[HSE06 with spin-orbit coupling] orthorhombic MoGe2: HSE06 separation of the Weyl nodes closest to the Fermi level = 0.00 Å⁻¹, log10 of the conduction electron concentration in cm⁻³ at 300 K (HSE06) = 20.1